Task: estimate the transition-state theory on r²SCAN+rVV10 result for (1-ethyl-1,4-cyclohexadiene)(ethylbenzene)ruthenium adsorbed on a full inhibitor layer of bis(dimethylamino)dimethylsilane (bound by SiMe2(NMe2)2 → SiC6H17N2* + ½ H2; 1.9 per nm²) on clean Ru(0001) (1.57 nm² cell, gas at 10 Pa) (remark: not checked against measurements; with estimated vibrations).
Answer: log10 θ_eq of the intact molecule at 250 °C, neglecting reactions -8.6

Task: estimate the transition-state theory on r²SCAN+rVV10 result for bis(ethylcyclopentadienyl)ruthenium adsorbed on a full inhibitor layer of 1-hexyne (bound by BuCCH → C6H9* + ½ H2; 6.1 per nm²), less one molecule per cell, on clean Cu(111) (1.48 nm² cell, gas at 10 Pa) (remark: not checked against measurements; with estimated vibrations).
Answer: log10 θ_eq of the intact molecule at 250 °C, neglecting reactions -8.1

Q: What does transition-state theory on rev-vdW-DF2//r²SCAN+rVV10 give for HfCl4 adsorbed on a full inhibitor layer of C6H6 (bound by C6H6 → C6H5* + ½ H2; 2.7 per nm²), less one molecule per cell, on clean W(110) (1.48 nm² cell, gas at 10 Pa) (remark: not checked against measurements; with estimated vibrations)?
A: The log10 θ_eq of the intact molecule at 250 °C, neglecting reactions is 0.0.

Q: What does transition-state theory on rev-vdW-DF2//r²SCAN+rVV10 give for tricarbonyl(trimethylenemethane)ruthenium adsorbed on a full inhibitor layer of butylphosphonic acid (bound by BuPO3H2 → PC4H10O3* + ½ H2; 5.6 per nm²) on bare (100) face of TiN (1.78 nm² cell, gas at 10 Pa) (remark: not checked against measurements; its electronic state is in doubt; with estimated vibrations)?
A: The log10 θ_eq of the intact molecule at 250 °C, neglecting reactions is -11.5.

Q: What does transition-state theory on optB88-vdW//r²SCAN+rVV10 give for tetrakis(dimethylamido)hafnium adsorbed on a full inhibitor layer of methanesulfonic acid (bound by MeSO3H + OH* → CH3SO3* + H2O; 3.4 per nm²), less one molecule per cell, on a-SiO2 with an OH site density of 4.1 sites/nm² (1.45 nm² cell, gas at 10 Pa) (remark: not checked against measurements; one patch of a glass that a learned potential made; the slab has a lower form; with estimated vibrations)?
A: The log10 θ_eq of the intact molecule at 250 °C, neglecting reactions is -10.1.

Q: What does transition-state theory on ωB97M-V//r²SCAN+rVV10 give for bis(cyclopentadienyl)dimethylhafnium adsorbed on a full inhibitor layer of acetic acid (bound by AcOH + NH2* → C2H3O2* + NH3; 4.3 per nm²), less one molecule per cell, on non-crystalline Si3N4 with 4.3 surface NH2 and 4.3 surface NH per square nanometer (1.16 nm² cell, gas at 10 Pa) (remark: not checked against measurements; one patch of a glass that a learned potential made; the slab has a lower form; with estimated vibrations)?
A: The log10 θ_eq of the intact molecule at 250 °C, neglecting reactions is -4.6.

Q: What does transition-state theory on optB88-vdW//r²SCAN+rVV10 give for dimethylbis(methylcyclopentadienyl)hafnium adsorbed on monoclinic ZrO2(-111), hydroxylated (4.5 bridging OH per nm²) (1.33 nm² cell, gas at 10 Pa) (remark: not checked against measurements)?
A: The log10 θ_eq of the intact molecule at 250 °C, neglecting reactions is -3.3.

Q: What does transition-state theory on r²SCAN+rVV10 give for MoO2Br2 adsorbed on a full inhibitor layer of bis(dimethylamino)dimethylsilane (bound by SiMe2(NMe2)2 → SiC6H17N2* + ½ H2; 2.0 per nm²) on clean Mo(110) (1.54 nm² cell, gas at 10 Pa) (remark: not checked against measurements; it binds more strongly between the inhibitors; the adsorbed precursor is ionized, so this holds only at about one per cell; with estimated vibrations)?
A: The log10 θ_eq of the intact molecule at 400 °C, neglecting reactions is -2.3.

Q: What does transition-state theory on HSE06-D3(BJ)//r²SCAN+rVV10 give for MoCl5 adsorbed on a full inhibitor layer of butyl(dimethylamino)dimethylsilane (bound by SiMe2(nBu)(NMe2) + H* → SiC6H15* + C2H7N; 2.7 per nm²), less one molecule per cell, on a-Al2O3 with an OH site density of 7.2 sites/nm² (1.11 nm² cell, gas at 10 Pa) (remark: not checked against measurements; one patch of a glass that a learned potential made; the reference layer relaxed to a lower form; the slab has a lower form; with estimated vibrations)?
A: The log10 θ_eq of the intact molecule at 400 °C, neglecting reactions is -4.6.

Task: estimate the transition-state theory on rev-vdW-DF2//r²SCAN+rVV10 result for MoO2Cl2 adsorbed on a full inhibitor layer of ethanol (bound by EtOH → C2H5O* + H*; 5.1 per nm²) on clean C54-TiSi2(001) surface (1.57 nm² cell, gas at 10 Pa) (remark: not checked against measurements; it binds more strongly between the inhibitors; rates may be too high at low temperature; the slab has a lower form; with estimated vibrations).
Answer: log10 θ_eq of the intact molecule at 400 °C, neglecting reactions -9.3

Q: What does transition-state theory on r²SCAN+rVV10 give for (cyclopentadienyl)tris(dimethylamido)hafnium adsorbed on a full inhibitor layer of ethanethiol (bound by EtSH + OH* → C2H5S* + H2O; 3.3 per nm²), less one molecule per cell, on amorphous HfO2 with 6.7 OH per nm² (1.19 nm² cell, gas at 10 Pa) (remark: not checked against measurements; one patch of a glass that a learned potential made; with estimated vibrations)?
A: The log10 θ_eq of the intact molecule at 250 °C, neglecting reactions is -4.4.

Task: estimate the transition-state theory on optB88-vdW//r²SCAN+rVV10 result for HfCl4 adsorbed on a full inhibitor layer of (dimethylamino)trimethylsilane (bound by SiMe3(NMe2) → SiC5H14N* + ½ H2; 1.8 per nm²) on clean Pt(111) (1.67 nm² cell, gas at 10 Pa) (remark: not checked against measurements; it binds more strongly between the inhibitors; rates may be too high at low temperature; with estimated vibrations).
Answer: log10 θ_eq of the intact molecule at 250 °C, neglecting reactions -7.7

Task: estimate the transition-state theory on rev-vdW-DF2//r²SCAN+rVV10 result for HfCl4 adsorbed on a full inhibitor layer of trimethoxy(propyl)silane (bound by Si(nPr)(OMe)3 + H* → SiC5H13O2* + CH4O; 1.6 per nm²), less one molecule per cell, on a-Ta2O5 with an OH site density of 4.7 sites/nm² (1.27 nm² cell, gas at 10 Pa) (remark: not checked against measurements; one patch of a glass that a learned potential made; the slab has a lower form; with estimated vibrations).
Answer: log10 θ_eq of the intact molecule at 250 °C, neglecting reactions -0.3